First-principles data

Q: What does PBEsol give for a sheet of WAsBr (-0.5% equibiaxial in-plane strain)?
A: The average nearest-neighbor distance ⟨dNN⟩ is 2.582 angstrom, the distance between the outermost atomic planes is 3.952 angstrom, the min. W–1NN distance is 2.562 angstrom and the d_max from W to its first coordination shell is 3.081 angstrom.

Q: What does PBE give for wurtzite InSb ((11-20) plane strained biaxially by +1%, remaining dimensions unchanged)?
A: The average nearest-neighbor distance ⟨dNN⟩ is 2.887 angstrom, the min. Sb–1NN distance is 2.887 angstrom and the d_max from Sb to its first coordination shell is 2.905 angstrom.